DFT results

monoclinic W3MoO12 (Pm), (001)-plane biaxial strain: +1.6%, cell clamped out of plane / HSE06 / mean distance to the nearest neighbour 1.781 Å